First-principles data

Crystal, Symmetry, Method, Compression modulus [GPa]
ScInN2, "P3m1, trigonal", PBEsol, 128
Ba3In2Sn3, Cmcm, PBEsol, 34
SrSbO2Cl, Cmcm, SevenNet-0+D3(BJ) (machine-learned potential), 59
Mg3IrAu2, "P4/mmm, tetragonal", PBEsol, 108
AlIn3Ga4P6Sb2, "Pm, monoclinic", PET-OMat-S (machine-learned potential), 59
Co3IrIn8, P422, MACE-MPA-0 (machine-learned potential), 70
MgNiO3, "R-3, rhombohedral", r²SCAN, 190
Pb2CdSTe2, "P-3m1, trigonal", PBEsol, 53
Sb4TeSe3Br4, P3m1, r2SCAN+D3(BJ), 21
TaW2Sn, "Ama2, orthorhombic", MACE-MPA-0 (machine-learned potential), 280
Sc3MnS4, Pm-3m, PET-OMat-S (machine-learned potential), 93
IrCo11, "P-6m2, hexagonal", PBEsol, 247
Co2PdAu6, "C2/m, monoclinic", r²SCAN, 154
Rh2Pd7, P-31m, PET-MAD-S 1.6 (machine-learned potential), 205
Mo4Ni3, "P6/mmm, hexagonal", EAM (force field), 168
Ca2SiTe4, "Cmmm, orthorhombic", PET-OMat-S (machine-learned potential), 28
Nb3WMo2, "Cmmm, orthorhombic", MACE-MPA-0 (machine-learned potential), 256
CaIrInGa2Al, Pmma, PBEsol, 82
Ga2AlNP2, "I-4m2, tetragonal", PET-OMat-S (machine-learned potential), 95
FeCoPd4, "P4/mmm, tetragonal", EAM (force field), 191
AuAlSeS, "Cm, monoclinic", r²SCAN, 78
SrMoF6, "Fm-3m, cubic", MACE-MPA-0 (machine-learned potential), 49
GaAl3As3Sb, "P3m1, trigonal", MACE-MPA-0 (machine-learned potential), 68
HfZr5Au2N2, "I4/mmm, tetragonal", r²SCAN, 172
Mg12RhIn3, "P4/mmm, tetragonal", HSE06, 47
TiSi2C3, Imm2, PBEsol, 200
La4Ir4Zn3Pd, "P2/m, monoclinic", PET-OMAD-S (machine-learned potential), 127
ZrZnGa2, "P4/mmm, tetragonal", PET-OMat-S (machine-learned potential), 98
CuSi2P3, "Cm, monoclinic", r²SCAN, 106
Zr2Ni2Ag, "P4/mbm, tetragonal", PBEsol, 150
Rh6Ni5, "P-1, triclinic", MACE-MPA-0 (machine-learned potential), 230
W2Mo2Co, "Cm, monoclinic", PET-OMat-S (machine-learned potential), 237